DFT results

transition-state theory on rev-vdW-DF2//r2SCAN+rVV10 (no better than guessing on published processes) gives the initial uptake of bis(tert-butylimido)bis(dimethylamido)molybdenum after the inhibitor trimethoxy(propyl)silane (100 Pa; a full layer wherever it stays) on clean TiN(100) vs. a-SiO2 with 4.1 OH/nm² (10 Pa precursor partial pressure) (remark: this method missed its lab check on sticking probabilities; first steps on ideal surfaces, not a film's selectivity; one patch of a glass that a learned potential made; the slab has a lower form; this approach missed its lab check on selectivity; uptake on SiO2 may be too high; uptake on TiN(100) may be too high) a log10(rate on TiN(100) / rate on SiO2) at 150 °C of 0.0, a log10(rate on TiN(100) / rate on SiO2) at 250 °C of 0.0 and a log10(rate on TiN(100) / rate on SiO2) at 350 °C of 0.0.